Simulation summary

ordered Sc2Se2.5S0.5 (space group Fdd2, no. 43) by LDA (remark: doubtful: it includes the strain energy of another functional's geometry) => Sc2S3–Sc2Se3 mixing energy (Fddd endmembers as reference) 2.380 meV per atom